Simulation summary

Q: What does DFT (LDA) give for a neutral Ti-on-Mo antisite defect (Ti(Mo)) (site 2 of 3) in TiMo7 [R-3m] (periodic cell with 32 atoms)?
A: The density of states within about 0.4 eV of the Fermi level is 0.592 states/eV per atom.